When a slab model of the monoclinic HfO2 (001) surface (P21/c, free-standing, 6 cation layers) (bare 2×1 supercell of 53 Å² with 1 Ce substituting for Hf, dopants in cation layer 2 from the surface) is calculated with r²SCAN on r²SCAN+rVV10 geometries (remark: not checked against measurements), the solution energy (taking up fluorite CeO2 and giving off monoclinic HfO2) is 0.737 eV per Ce and the change on doping in the vacuum-level step (face near the dopants minus far face) is -0.02 eV.